First-principles data

[PET-OMat-S (machine-learned potential)] Cu3AgSb4 (Cm) (remark: doubtful): mixing enthalpy with respect to Cmcm AgSb and Cmcm CuSb = 20.44 meV per atom
[HSE06] CuAgSb2 (Pm) (remark: doubtful: it includes the strain energy of another functional's geometry): mixing enthalpy with respect to Cmcm AgSb and Cmcm CuSb = 27.56 meV per atom